First-principles data

Hf(NH2)F2 adsorbate on the Hf/N-terminated HfN(100) facet by rev-vdW-DF2 -> d_N–H of the adsorbed species 1.03 Å